Compound & Space group & System & Theory & Remark & Electron band mass [m₀] \\
\hline
Pd₃V₂S₈ & P3̄m1 & - & vdW-DF & - & 0.84 \\
Hf₂TiS₅Se & Cm & - & r2SCAN+D3(BJ) & doubtful & 0.68 \\
HfPtS3Se & Pm & sheet, 1 layer & r2SCAN+D3(BJ) & - & 0.39 \\
NbSe2Cl2 & P-1 & - & BEEF-vdW & - & 1.29 \\
LiCuAg₂Cl₄ & I4̄2m & - & PBEsol+U & - & 0.36 \\
NaCaP & F4̄3m & - & TASK & - & 0.68 \\
Mg₃Zn₃S₅Se & P1 & - & PBEsol & - & 0.20 \\
MgBiS₂Br & C2/m & - & PBEsol & - & 0.40 \\
Sr₂BaCa₃N₂Sb₂ & Fmmm & - & r2SCAN & - & 0.17 \\
In₂AlAs₂Sb & Cm & - & TPSS & doubtful: the gap is so narrow that the bands may be inverted & 0.03 \\
Cs₂MoOF₅ & I4mm & - & r2SCAN & - & 5.58 \\
RhTeBr & C2/m & two-dimensional crystal, 1-layer & HISS+SOC & - & 0.37 \\
Ti₃Pt₂NiGe₃ & Imm2 & - & r2SCAN & - & 1.48 \\
At₂BrCl₅ & Cm & - & rVV10 & - & 0.85 \\
Li₄Si₂Se₃S₃ & P1 & - & TASK & doubtful & 0.68 \\
Be₂MgZn₅S₈ & Amm2 & - & r2SCAN & - & 0.25 \\
MgBiO₃ & R3̄ & - & r2SCAN+D3(BJ)-ATM & - & 0.68 \\
AgCdHgBSe₄ & I4̄ & - & r2SCAN & - & 0.06 \\
Sb₂STe₂ & Pm & - & r2SCAN+D3(BJ) & - & 0.17 \\
Sb₄S₂SeTe₃ & Cm & - & sX-LDA & - & 0.99 \\
V2CdCl6 & C2/m & - & HSE06 & not the ground state & 0.54 \\
AlGaGe₂S₆ & P312 & - & BEEF-vdW & - & 0.24 \\
RaBi₂O₆ & C2/m & - & PBEsol & - & 0.38 \\
MgZnSe₂ & Pmn2₁ & - & HSEsol & - & 0.16 \\
Na₄GaI₅ & C2/m & - & r2SCAN & doubtful & 0.57 \\
Hf2FePdSb2 & I-42d & - & PBEsol & - & 0.93 \\
HgSiO3 & R-3c & - & r2SCAN & - & 0.29 \\
Ca₂MgSe₃ & Immm & - & vdW-DF3-opt1 & doubtful & 0.42 \\
Ga₃AlBAs₅ & Imm2 & - & PBEsol+D3(BJ) & - & 0.10 \\
GaS & C2/m & two-dimensional crystal, thickness of 2 layers & HSE06+D3(BJ) & - & 0.30 \\
AsSeCl & P3m1 & two-dimensional crystal, thickness of 2 layers & PBEsol+D3(BJ)+SOC & - & 0.26 \\
YAgS₂ & C2/m & - & PBEsol & doubtful & 0.81 \\